{"compound": "ZrHfN2", "space_group": "P-3m1", "system": "Bi-for-Zr substitution, 1 in 8", "method": "PET-OMat-S (machine-learned potential)", "ΔE_sub [eV]": 6.5}
{"compound": "Al5InN6", "space_group": "P31m", "system": "Sn-for-Al substitution (site 1 of 2), 1 in 15", "method": "PBE+D3(BJ)", "calculated largest gap near EF [eV]": 2.677, "calculated energy separation between the highest filled and lowest empty states [eV]": 0.000}